Computed values

| Formula | Symmetry | Method | Remark | Result |
|---|---|---|---|---|
| Na$_{2}$NiSiO$_{4}$ | P2/m | DFT-r2SCAN | - | largest local moment 1.61 μ_B; magnetization 0.00 T; energy of the lowest non-ferromagnetic order relative to the ferromagnetic state -10 meV per magnetic atom |
| CuRu$_{2}$OI$_{6}$ | P2/m | r2SCAN+rVV10 | the magnetic order is undecided | largest local moment 0.59 μ_B; magnetization 0.03 T; absolute DOS spin polarization at E$_{F}$ 46 % |